gas-phase dissociative ionization e⁻ + SeH(OEt) → SeH⁺ + OEt + 2 e⁻ by PBE0-D3(BJ)//ωB97X-D3(BJ) (remark: not checked against measurements; a structure keeps a stray imaginary mode) → thermochemical threshold energy at 0 K 11.79 eV